Calculations on a Ta dopant on a La site in rhombohedral lanthanum aluminum oxide in #167 with HSE yield a distance from the Ta atom to its nearest neighbour, O (charge -1) of 2.12 Å and a displacement of the Ta atom from the lattice site (charge -1) of 0.90 Å.